Simulation summary

AlAgSiTe₄ (I-4, #82) / DFT-HSE06 / Voigt–Reuss–Hill shear modulus: 18.07 GPa / VRH Young's modulus: 44.66 GPa / c11: 43.07 GPa / c12: 16.25 GPa / c13: 22.74 GPa / c33: 44.99 GPa
Ti₂ScBa₃O₉ (P-3m1, #164) / SevenNet-0 (machine-learned potential) / Voigt–Reuss–Hill shear modulus: 76.27 GPa / VRH Young's modulus: 193.2 GPa / c11: 248.7 GPa / c12: 89.87 GPa / c13: 80.70 GPa / c33: 242.6 GPa
Pd₂Pt₂La₄AsP₃ (Imm2, #44) / MACE-MPA-0 (machine-learned potential) / Voigt–Reuss–Hill shear modulus: 37.04 GPa / VRH Young's modulus: 99.17 GPa / highest phonon frequency at q = 0 for the cell used in the calculation: 287.5 cm^-1 / mixing energy relative to La₂PtPdP₂ and La₂PtPdAs₂ in the P-6m2 structure: 2.704 meV atom⁻¹ / Poisson's ratio (Hill): 0.339 / polycrystalline longitudinal sound velocity: 4.240 km s⁻¹
SnGe2SiSe8 (P2) / PET-OMat-S (machine-learned potential) / Voigt–Reuss–Hill shear modulus: 9.26 GPa / VRH Young's modulus: 22.68 GPa / Poisson's ratio (Hill): 0.224 / polycrystalline longitudinal sound velocity: 2.498 km s⁻¹ / aggregate shear-wave velocity VS: 1.490 km s⁻¹ / Debye characteristic temperature from elastic data: 156.9 K
PbLa₂O₅ (Pbam, #55) / DFT-PBEsol / Voigt–Reuss–Hill shear modulus: 60.65 GPa / VRH Young's modulus: 159.6 GPa / highest phonon frequency at q = 0 for the cell used in the calculation: 529.8 cm^-1 / Poisson's ratio (Hill): 0.316 / polycrystalline longitudinal sound velocity: 5.167 km s⁻¹ / aggregate shear-wave velocity VS: 2.682 km s⁻¹
SnMgLi₂Se₃S (Pc, #7) / SevenNet-0 (machine-learned potential) / Voigt–Reuss–Hill shear modulus: 11.91 GPa / VRH Young's modulus: 31.40 GPa / highest phonon frequency at q = 0 for the cell used in the calculation: 322.7 cm^-1 / mixing energy relative to Li₂MgSnS₄ and Li₂MgSnSe₄ in the Pc structure: -1.694 meV atom⁻¹ / Poisson's ratio (Hill): 0.318 / polycrystalline longitudinal sound velocity: 3.593 km s⁻¹
AuSn₃Ta₁₂ (Fm-3, #202) / PET-MAD-S 1.6 (machine-learned potential) / Voigt–Reuss–Hill shear modulus: 57.27 GPa / VRH Young's modulus: 152.6 GPa / highest phonon frequency at q = 0 for the cell used in the calculation: 196.3 cm^-1 / mixing energy relative to Ta₃Sn and Ta₃Au in the Pm-3n structure: 18.81 meV atom⁻¹ / Poisson's ratio (Hill): 0.332 / polycrystalline longitudinal sound velocity: 3.825 km s⁻¹
Pd4Au4Bi (I4/mmm) / PET-OMAD-S (machine-learned potential) / Voigt–Reuss–Hill shear modulus: 35.23 GPa / VRH Young's modulus: 98.40 GPa / c11: 212.6 GPa / c12: 120.6 GPa / c13: 142.9 GPa / c33: 188.4 GPa
AgMo₅ (P2/m, #10) / MACE-MPA-0 (machine-learned potential) / Voigt–Reuss–Hill shear modulus: 73.08 GPa / VRH Young's modulus: 198.1 GPa / Poisson's ratio (Hill): 0.356 / polycrystalline longitudinal sound velocity: 5.673 km s⁻¹ / aggregate shear-wave velocity VS: 2.685 km s⁻¹ / Debye characteristic temperature from elastic data: 356.6 K
In₂AgAu₈ (Immm, #71) / PET-MAD-S 1.6 (machine-learned potential) / Voigt–Reuss–Hill shear modulus: 18.53 GPa / VRH Young's modulus: 52.29 GPa / Poisson's ratio (Hill): 0.411 / polycrystalline longitudinal sound velocity: 2.855 km s⁻¹ / aggregate shear-wave velocity VS: 1.109 km s⁻¹ / Debye characteristic temperature from elastic data: 139.8 K
BiSnCu (F-43m, #216) / MACE-MPA-0 (machine-learned potential) / Voigt–Reuss–Hill shear modulus: 7.05 GPa / VRH Young's modulus: 20.26 GPa / c11: 84.86 GPa / c12: 37.77 GPa / c44: 2.16 GPa / Poisson's ratio (Hill): 0.437
K3H2F (P-3m1) / DFT-r2SCAN / Voigt–Reuss–Hill shear modulus: 13.25 GPa / VRH Young's modulus: 32.50 GPa / c11: 36.93 GPa / c12: 10.06 GPa / c13: 12.55 GPa / c33: 34.25 GPa
Zn₂SnCdTe₄ (I-4, #82) / PET-OMat-S (machine-learned potential) (remark: doubtful: the cell is unstable against strain in DFT) / Voigt–Reuss–Hill shear modulus: 6.96 GPa / VRH Young's modulus: 19.56 GPa / c11: 47.05 GPa / c12: 29.57 GPa / c13: 28.70 GPa / c33: 40.77 GPa
Na2HgF4 (C2/m) / SevenNet-0 (machine-learned potential) / Voigt–Reuss–Hill shear modulus: 11.12 GPa / VRH Young's modulus: 30.50 GPa / Poisson's ratio (Hill): 0.371 / polycrystalline longitudinal sound velocity: 3.335 km s⁻¹ / aggregate shear-wave velocity VS: 1.510 km s⁻¹ / Debye characteristic temperature from elastic data: 202.5 K
Pd₄Cr (I4/m, #87) / MACE-MPA-0 (machine-learned potential) (remark: not the ground state) / Voigt–Reuss–Hill shear modulus: 56.02 GPa / VRH Young's modulus: 149.5 GPa / c11: 213.7 GPa / c12: 110.7 GPa / c13: 130.9 GPa / c33: 182.7 GPa
Sn3Ge3N8 (Imm2) / SevenNet-l3i5+D3(BJ) (machine-learned potential) / Voigt–Reuss–Hill shear modulus: 94.27 GPa / VRH Young's modulus: 242.7 GPa / Poisson's ratio (Hill): 0.287 / empirical Vickers hardness estimate: 14.23 GPa / polycrystalline longitudinal sound velocity: 6.761 km s⁻¹ / aggregate shear-wave velocity VS: 3.693 km s⁻¹